Simulation summary

Sr2CoFeO6 (space group Cmmm, #65)
functional: r2SCAN+U
volume: 11.4 Å³/atom